Formula & Symmetry & Case & Functional & Remark & Result \\
\hline
gaseous Mo(CH3CH(CH3)O)Br3 & - & - & PW6B95-D3(BJ)//ωB97X-D3(BJ) & the singlet is spin-contaminated, so the true gap may be twice this & E(singlet) − E(triplet) 31.0 kJ mol⁻¹ \\
planar-constrained hexagonal h-GaN with 25% of the cations replaced by Be and 25% by Hf & - & stress-free, Ga24Be12Hf12N48 SQS supercell, one configuration & r²SCAN+rVV10 & - & mean Ga charge state from Bader partitioning, positive for electron loss 1.66 e; mean Be charge state from Bader partitioning, positive for electron loss 1.74 e; mean Hf charge state from Bader partitioning, positive for electron loss 2.35 e; mean N charge state from Bader partitioning, positive for electron loss -1.85 e \\
interfacial diffusion of Mg at the Cu(111)/α-quartz SiO2(0001) coincidence interface with O termination & - & 4:1 coincidence cell, rotation angle 0°, SiO2 strained by 2.8% and 2.8% & RPBE & the same calculation in r2SCAN missed its lab check; an idealized interface; the defect probably lies lower away from the interface; may depend on the cell's width & activation energy Q for diffusion parallel to [1-21], incl. any defect formation 2.07 eV; minimum activation energy over directions, referenced to bulk diffusion -0.09 eV; difference between grain-boundary and bulk activation energies plus segregation energy (lowest-barrier direction) -2.75 eV \\
SiHCl3 adsorbed on Ru/Si-terminated CsCl-type RuSi(110) precovered with 2.1 tmm per nm² & - & 0.97 nm² cell, tmm: trimethylenemethane & optB88-vdW//rev-vdW-DF2 & the same calculation in rev-vdW-DF2 missed its lab check on clean surfaces; it may split as it lands & E_ads (negative if bound) -0.61 eV \\
wurtzite gallium(III) nitride & - & In–Si defect pair (In_Ga–Si_Ga), charge +1, C1 symmetry, local vibrational mode: the 2nd highest of 7, mainly a stretch of N-Si & r2SCAN meta-GGA & - & fractional contribution to the kinetic energy of the mode from one nitrogen atom located 1.77 Å from the defect silicon 0.59; kinetic energy distribution (KED) fraction for the Si atom in the defect 0.23; angle of the mode eigenvector to the crystallographic c axis at the defect's silicon atom 75 degrees \\
an extra Sc atom in amorphous La2O3 & - & charge +3, mean over cells & DD-PBE0 on r²SCAN geometries & not checked against measurements; a learned potential made the glass; a saddle is unconfirmed; a lower path may be missing; the glass settles at the lowest site, which raises the barrier & activation barrier for moving 10 Å from the ground-state site 8.53 eV \\
otherwise bare GaAs (110) face strained +1.5% parallel to the surface & - & reaction CH3* + H* → CH4(g) (recombinative desorption) at two bonded surface atoms (Ga-CH3 and As-H), 1.39 nm² slab cell & transition-state theory on ωB97M-V//r²SCAN+rVV10 & r2SCAN+rVV10 missed its lab check on barriers; a higher saddle may lie on the way & decadic logarithm of the kinetic constant for passing over the barrier, k in s⁻¹, at 400 °C -0.3; decadic logarithm of the kinetic constant for passing over the barrier, k in s⁻¹, at 550 °C 2.2; decadic logarithm of the kinetic constant for passing over the barrier, k in s⁻¹, at 700 °C 3.9 \\
monoclinic zirconium dioxide & P21/c & Ge–vacancy defect pair (Ge_Zr–V_O), charge -1, spin 1/2, on the O site with 3 Zr at a mean 2.09 Å, about C1 symmetry, nucleus: Zr with 6 O at 2.04 to 2.28 Å, 2.89 Å from the atom with the most spin & PBEsol on HSE06 geometries & the sign means little, as η is near 1 & ⁹¹Zr nuclear quadrupole coupling constant (NQCC) 39.5 MHz \\
a-HfO2 on monolayer WS2 & - & added F atom (bonded to 1 Hf at 1.91 Å; 1.5 Å into the amorphous HfO2 from the interface) at an O dangling bond (backed by one Hf) with F in place of the O (charge 0; 1.5 Å into the amorphous HfO2 from the interface) in a stack & HSE06 on HSE06+D3(BJ) geometries & one small model of the interface & ground-state IAO charge of F -0.50 e \\
gaseous GeBr3 & - & name: tribromogermyl radical & binary-encounter-Bethe (BEB) theory on Hartree-Fock orbitals with an ωB97M-V threshold & this method missed its lab check & total electron-impact ionization cross section at the peak 14.6 Å² \\
the aqueous cleavage of the Hf-O bond of Hf(OH)2F-OHf(OH)3 (a cluster model of HfO2) by H3PO4 & - & 3 further explicit waters, etchant at 1 mol/L, a path on which the metal first binds the new group & ωB97M-V/C-PCM//B3LYP-D4 & this method missed its lab check; the change with temperature is unreliable; the metal has fewer neighbors than in many solids, so may react far more easily than its film; the metal may hold too few waters; ωB97M-V's barriers on metals are below measured ones; forms with a further bridge, which can be much lower, were left out & base-10 logarithm of the per-bond Eyring rate in s⁻¹ at 80 °C and an etchant concentration of 1 mol L⁻¹ 1.7; base-10 logarithm of the per-bond Eyring rate in s⁻¹ at 160 °C and an etchant concentration of 1 mol L⁻¹ 3.4 \\
amorphous oxide of Ga and Zn in the atomic ratio 1:1 & - & Zn atom (bonded to 5 O at 1.94 to 2.38 Å), non-defective cell, melt-quench realization 8 & HSE06 on r²SCAN geometries & such values missed their lab check; a learned potential made the glass & ⁶⁷Zn NQCC (C_Q) 12.5 MHz \\